Within r²SCAN+rVV10, the reaction Zn-O-H* + Hf(NMe2)4 → Zn-O-Hf(NMe2)3* + HNMe2 (next cycle's ligand exchange; following O-H* + ZnMe2 → O-ZnMe* + CH4 and then O-ZnMe* + H2O → O-Zn(OH)* + CH4; the grafted Zn is bonded to one O and one OH of the surface) on hydroxylated α-cristobalite SiO₂(101) with 4.9 single silanols per nm² (1.63 nm² surface cell) is found to have a Bader charge of the reacting O atom at the transition state of -1.31 e, a Bader charge of the reacting H atom at the transition state of 0.57 e, a Bader charge of the reacting Hf atom at the transition state of 2.47 e and a Bader charge of the reacting N atom at the transition state of -1.25 e.